Computed values

| Crystal | Symmetry | System | Theory | Remark | Result | lab value |
|---|---|---|---|---|---|---|
| ScB3 | Pmma | - | r2SCAN meta-GGA | - | atomic volume 9.3 Å3/atom | - |
| cubic K2SnCl6(111)/orthorhombic Rb2PtS2(011) stack | - | - | r2SCAN+rVV10 | - | interfacial work of separation 0.397 J m-2; minimum interfacial distance 3.18 Å; interface dipole 1.71 eV | - |
| Fm-3m TiN(100) on Im-3m V(110), fit 3 | - | - | r2SCAN+rVV10 | - | interfacial work of separation 3.56 J m-2; minimum interfacial distance 2.01 Å; ΔΦ (TiN relative to V) -2.15 eV | - |
| hexagonal Ti(0001)/rock-salt KI(100) stack | - | - | r2SCAN+rVV10 | - | minimum interfacial distance 2.99 Å; interface dipole 2.69 eV | - |
| CsLaO2 | R-3m | - | r2SCAN meta-GGA | - | density 5.94 g cm⁻³; decomposition energy (negative if stable) -70 meV/atom; energy of cohesion 5.37 eV per atom | - |
| TiO2(100) (P4_2/mnm)/hexagonal GaS(0001) junction | - | - | r2SCAN+rVV10 with HSE06 band edges | - | barrier height for holes going from TiO2 to GaS -2.05 eV; barrier height for electrons going from GaS to TiO2 -0.955 eV | - |
| P42/mnm IrO2(101) on P63mc BeO(10-10) | - | - | r2SCAN+rVV10 | this method failed a lab check: work of separation | interfacial work of separation 2.09 J m-2 | - |
| K on In2AsP(110) | - | - | r2SCAN meta-GGA | - | interface energy per unit area -0.455 J m-2 | - |
| Si0.875Sn0.125/Si heterojunction, pseudomorphic on Si0.71875Ge0.28125(001) | - | - | HSE06 + SOC | - | barrier height for electrons going from Si0.875Sn0.125 to Si -0.144 eV; barrier height for holes going from Si0.875Sn0.125 to Si 0.347 eV; calculated band gap of Si0.875Sn0.125 0.736 eV; calculated band gap of Si 0.940 eV | - |
| I41/amd Mg2NF(001) on R-3m KErS2(10-14) | - | - | r2SCAN+rVV10 | - | interfacial work of separation 1.23 J m-2; minimum interfacial distance 2.33 Å; interface dipole 0.359 eV | - |
| Pmmn TaNi3(001) on I-42d ZnSiAs2(110) | - | - | r2SCAN+rVV10 | - | minimum interfacial distance 2.15 Å; interface dipole 0.211 eV | - |
| Fm-3m Al(111) on Pnma Mg2SiO4(010) | - | - | r2SCAN+rVV10 | - | minimum interfacial distance 1.81 Å; interface dipole 1.33 eV | - |
| cubic GaSb(110)/tetragonal Ba4As2O(001) junction | - | - | r2SCAN+rVV10 with HSE06 band edges | - | barrier height for holes going from GaSb to Ba4As2O 0.388 eV; barrier height for electrons going from Ba4As2O to GaSb -0.130 eV | - |
| Fm-3m LiCl(100) on Pnma Sr3GeO(010) | - | - | r2SCAN+rVV10 | - | interfacial work of separation 0.428 J m-2; minimum interfacial distance 1.78 Å; interface dipole -1.65 eV | - |
| Ta6CN2 | P312, #149 | - | rev-vdW-DF2 | - | density 15.47 g cm⁻³; decomposition energy (negative if stable) -13 meV/atom; DOS(EF) 0.30 per eV per atom | - |
| MoO3/InSe van der Waals heterostructure | - | - | r2SCAN+rVV10 with HSE06 band edges | unreliable, as it has next to no gap | barrier height for electrons going from InSe to MoO3 -1.76 eV | - |
| TiNi6Si (titanium nickel silicide) | Fm-3m, #225 | (1 1 0)-oriented surface, no spin | r2SCAN meta-GGA | - | surface formation energy 2.57 J m-2 | - |
| cubic RuAl(110)/cubic NaCl(100) stack, lattice match 2 | - | - | r2SCAN+rVV10 | this method failed a lab check: work of separation | interfacial work of separation 0.440 J m-2 | - |
| bcc K(110)/orthorhombic PtGe2(101) stack, lattice match 2 | - | - | r2SCAN+rVV10 | - | interfacial work of separation 1.10 J m-2; minimum interfacial distance 3.21 Å; ΔΦ (K relative to PtGe2) -2.34 eV | - |
| film of hexagonal Ti(10-11) on tetragonal InGaP2(100) [zincblende (110)] | - | - | r2SCAN+rVV10 with HSE06 band edges | this method failed a lab check: a barrier's change between two metals on one substrate | φBn 0.739 eV; φBp 1.04 eV | - |
| 1T'-MoTe2(001)/monoclinic ZrO2(11-1) stack | - | - | r2SCAN+rVV10 | - | minimum interfacial distance 3.03 Å; interface dipole -0.456 eV | - |
| Fm-3m MgO(100) on Fm-3m Li2S(111) | - | - | r2SCAN+rVV10 | - | interfacial work of separation 0.449 J m-2; minimum interfacial distance 2.04 Å; interface dipole -0.105 eV | - |
| film of fcc Pt(110) on cubic Si(110), lattice match 4 | - | - | r2SCAN+rVV10 with HSE06 band edges | this method failed a lab check: a barrier's change between two metals on one substrate | φBn 0.556 eV; φBp 0.560 eV | Pt on Si: Schottky barrier for electrons 0.88 eV ((111) face, laterally homogeneous, image-force corrected, I/V), Schottky barrier for holes 0.25 eV (p-type; thin platinum silicide layer forms at interface) |
| Fm-3m Ag(111) on Fm-3m PbF2(111), fit 3 | - | - | r2SCAN+rVV10 | this method failed a lab check: work of separation | interfacial work of separation 0.544 J m-2 | - |
| Fm-3m AgBr(100) on I4/m Ba2CaWO6(001) | - | - | r2SCAN+rVV10 | - | interfacial work of separation 0.907 J m-2; minimum interfacial distance 2.20 Å; interface dipole 2.38 eV | - |
| cubic ZnS(111)A/trigonal SnSe2(0001) stack | - | - | r2SCAN+rVV10 | - | interfacial work of separation 0.409 J m-2; minimum interfacial distance 2.78 Å; interface dipole 0.171 eV | - |
| CdSe/CdS heterojunction, pseudomorphic on ZnTe(001) | - | - | HSE06 + SOC | - | barrier height for electrons going from CdSe to CdS 0.146 eV; barrier height for holes going from CdSe to CdS 0.386 eV; calculated band gap of CdSe 1.38 eV; calculated band gap of CdS 1.91 eV | - |
| Fd-3m Ag2MoO4(111) on R-3m MgAl2Se4(0001) | - | - | r2SCAN+rVV10 with HSE06 band edges | - | barrier height for holes going from Ag2MoO4 to MgAl2Se4 0.172 eV; barrier height for electrons going from MgAl2Se4 to Ag2MoO4 1.71 eV | - |
| cubic CaO(100)/rhombohedral Th3N4(01-15) junction | - | - | r2SCAN+rVV10 with HSE06 band edges | - | barrier height for holes going from CaO to Th3N4 -2.27 eV; barrier height for electrons going from Th3N4 to CaO 0.803 eV | - |
| TiN(001)/ZrO2-terminated cubic perovskite-structured BaZrO3(001) | - | - | r2SCAN+rVV10 with HSE06 band edges | - | φBn 0.926 eV | - |
| BiTeI/GaS van der Waals heterostructure | - | - | HSE06 with r2SCAN's spin-orbit shift | - | calculated band gap of GaS 3.30 eV; calculated band gap of BiTeI 1.17 eV | - |
| trigonal MgCl2(0001)/tetragonal HfO2(101) stack | - | - | r2SCAN+rVV10 | - | interfacial work of separation 0.343 J m-2; minimum interfacial distance 3.21 Å; interface dipole -0.635 eV | - |